1. Pb2Bi2SiO12P2 (I2_12_12_1, #24): r²SCAN+rVV10 magnetization M 0.00 μB/atom
2. Tl3LaCu2Te4 (C2/m): r²SCAN+rVV10 magnetization M 0.00 μB/atom
3. Li2B7N5H8 (P1, #1): r²SCAN+rVV10 magnetization M 0.00 μB/atom
4. PtZrSb (F-43m, #216): r²SCAN magnetization M 0.00 μB/atom
5. Ga2NiY (Cmcm, #63): r²SCAN magnetization M 0.00 μB/atom
6. antifluorite Rb2O: rev-vdW-DF2 magnetization M 0.00 μB/atom
7. Ti2VAlC2 (P63/mmc): r²SCAN magnetization M 0.00 μB/atom
8. InBeCs2Br5 (I4/mcm, #140): r²SCAN+rVV10 magnetization M 0.00 μB/atom